Calculated properties

compound; case; theory; remark; result
Al(CH3CH(CH2)CH3)3 adsorbed on Al-terminated θ-CuAl2(001) precovered with 15.9 Al per nm²; 1.83 nm² cell; rev-vdW-DF2; "this method missed its lab check on clean surfaces; the surface itself rearranges; a bond is so stretched that an adsorbate may be little more than its pieces; an adsorbed state may be short-lived"; E_ads (negative if bound) -1.38 eV
ferroelectric orthorhombic hafnium oxide; Sn interstitial defect, in the lowest form on its migration path; hybrid DFT (HSE06); "a rival form or path lies close; not checked against measurements"; "P_min (q = 0), lowest principal value of the elastic dipole tensor Pij (P > 0 for expansion) 37.1 eV; median of the three elastic dipole tensor eigenvalues for the defect with charge 0 (positive when the crystal tends to expand) 40.1 eV; highest principal component of the elastic dipole tensor, P_max (charge state 0, positive for expansion of the host) 44.1 eV"